First-principles data

Within DFT-PBE, rhombohedral AlGaN2 (11-20) [R-3m] (5.8 Å thick layer) is found to have a theoretical band gap of 0.00 eV.

Within r2SCAN+SOC, Cs2Pb2Cl3Br3 [Pmmm] (remark: doubtful: it includes the strain energy of another functional's geometry) is found to have an E_form of -1.62 eV atom⁻¹.